Simulation summary

Formula & System & Functional & Remark & ¹⁷O quadrupole coupling C_Q (eQV_zz/h) [MHz] & η (EFG) \\
\hline
amorphous InGaZnO$_{4}$ quenched at 3 K/ps & O atom (bonded to 1 In and 2 Ga; 3.29 Å from the defect) at interstitial H (charge -1; as H on metal; nearest metals Zn at 1.7 Å, In at 1.8 Å, In at 2.8 Å, Ga at 3.3 Å and Zn at 3.5 Å) & r2SCAN meta-GGA & such values missed their lab check; a learned potential made the glass; usually not the lowest form at this charge & 4.73 & 0.24 \\